DFT results

When an O atom (neighbours Zn at 1.88 Å (which has 4 O), Zn at 1.94 Å (3 O), In at 2.11 Å (5 O), Zn at 2.41 Å (5 O); 3.21 Å from the defect) at an O vacancy (charge 0; the missing O was bonded to 1 Ga and 3 Zn; nearest metals Zn at 1.5 Å, Zn at 1.6 Å, Zn at 1.9 Å, Ga at 2.6 Å and Zn at 3.1 Å) in In-Ga-Zn oxide (amorphous, 1:3:6 metal atomic ratio) (1 eV broadening, energies calibrated against the measured ZnO peak) is calculated with r2SCAN with half a core hole (remark: not checked against measurements; a learned potential made the glass; includes a lasting rearrangement of the glass), the absolute height of the 1st of 3 peaks in the oxygen K-edge absorption spectrum is 0.79 Mb, the absolute height of the 2nd of 3 peaks in the oxygen K-edge absorption spectrum is 1.16 Mb and the absolute height of the 3rd of 3 oxygen K-edge absorption peaks is 0.80 Mb.
When an O atom (neighbours Ga at 1.86 Å (which has 4 O), Ga at 1.87 Å (4 O), Ga at 1.89 Å (5 O)) in Ga2O3 in the amorphous phase (defect-free, melt-quenched sample 1, broadened by 1 eV, energy scale aligned to the experimental peak of ZnO) is calculated with LAK with a full core hole on r2SCAN geometries (remark: not checked against measurements; a learned potential made the glass), the absorption cross-section at the only O K-edge peak is 1.18 Mb.
We ran r2SCAN with a full core hole on an O atom (neighbours Zn at 1.91 Å (which has 4 O), In at 2.05 Å (5 O), In at 2.26 Å (6 O)) in In-Ga-Zn oxide (amorphous, 1:1:2 metal atomic ratio) (defect-free, melt-quenched sample 1, broadened by 1 eV, energy scale aligned to the experimental peak of ZnO) (remark: not checked against measurements; a learned potential made the glass) and found that its absolute height of the 1st of 4 peaks in the oxygen K-edge absorption spectrum is 0.78 Mb, its absolute height of the 2nd of 4 peaks in the oxygen K-edge absorption spectrum is 0.80 Mb, its absolute height of the 3rd of 4 oxygen K-edge absorption peaks is 0.61 Mb and its O K-edge absorption cross section at the 4th of 4 peaks is 0.43 Mb.
When an O atom (neighbours Ga at 1.98 Å (which has 5 O), In at 2.08 Å (4 O), In at 2.16 Å (6 O), In at 2.32 Å (7 O); 4.0 Å from the defect) at an O vacancy (charge +2; the missing O was bonded to 1 In, 2 Ga and 1 Zn; nearest metals Ga at 2.2 Å, Ga at 2.2 Å, In at 2.3 Å, Zn at 2.7 Å and In at 3.3 Å) in InGaZnO4 in the amorphous phase (1 eV broadening, energies calibrated against the measured ZnO peak) is calculated with r2SCAN with a full core hole (remark: not checked against measurements; a learned potential made the glass), the absolute height of the 1st of 2 peaks in the oxygen K-edge absorption spectrum is 1.06 Mb and the absolute height of the 2nd of 2 peaks in the oxygen K-edge absorption spectrum is 0.70 Mb.
We ran LAK with a full core hole on r2SCAN geometries on an O atom (of a hydroxyl; neighbours Zn at 1.96 Å (which has 4 O), In at 2.20 Å (6 O), In at 2.63 Å (6 O); H at 0.997 Å; 1.0 Å from the defect) at interstitial H (charge +1; as a hydroxyl; nearest metals Zn at 2.4 Å, In at 2.5 Å, In at 2.8 Å, In at 3.0 Å and In at 3.1 Å) in In-Ga-Zn oxide (amorphous, 5:1:3 metal atomic ratio) (1 eV broadening, energies calibrated against the measured ZnO peak) (remark: not checked against measurements; a learned potential made the glass) and found that its absorption cross-section at the only O K-edge peak is 1.29 Mb.
We ran r2SCAN with a full core hole on an O atom (neighbours Zn at 1.94 Å (which has 4 O), Zn at 1.94 Å (4 O), Zn at 1.94 Å (4 O), Zn at 2.27 Å (5 O)) in In-Ga-Zn oxide (amorphous, 1:1:4 metal atomic ratio) (defect-free, melt-quenched sample 3, broadened by 1 eV, energy scale aligned to the experimental peak of ZnO) (remark: not checked against measurements; a learned potential made the glass) and found that its absolute height of the 1st of 2 peaks in the oxygen K-edge absorption spectrum is 0.78 Mb and its absolute height of the 2nd of 2 peaks in the oxygen K-edge absorption spectrum is 0.90 Mb.
We ran r2SCAN with a full core hole on an O atom (neighbours Zn at 1.95 Å (which has 4 O), Zn at 1.96 Å (4 O), In at 2.16 Å (6 O), In at 2.51 Å (5 O)) in amorphous In-Ga-Zn oxide (In:Ga:Zn = 2:1:2) (defect-free, quenched sample 3, 1 eV broadening, energy scale calibrated to ZnO's measured peak) (remark: not checked against measurements; a learned potential made the glass) and found that its absolute height of the 1st of 4 peaks in the oxygen K-edge absorption spectrum is 0.92 Mb, its absolute height of the 2nd of 4 peaks in the oxygen K-edge absorption spectrum is 0.76 Mb, its absolute height of the 3rd of 4 oxygen K-edge absorption peaks is 0.61 Mb and its O K-edge absorption cross section at the 4th of 4 peaks is 0.44 Mb.
We ran LAK with a full core hole on r2SCAN geometries on an O atom (of a hydroxyl; neighbours In at 2.24 Å (which has 6 O), In at 2.28 Å (6 O), In at 2.36 Å (6 O); H at 0.974 Å; 0.97 Å from the defect) at interstitial H (charge +1; as a hydroxyl; nearest metals In at 2.5 Å, In at 2.6 Å, In at 2.7 Å, In at 2.9 Å and In at 3.1 Å) in amorphous In-Ga-Zn oxide (In:Ga:Zn = 10:1:1) (1 eV broadening, energy scale calibrated to ZnO's measured peak) (remark: not checked against measurements; a learned potential made the glass; includes a lasting rearrangement of the glass) and found that its absorption cross-section at the only O K-edge peak is 1.62 Mb.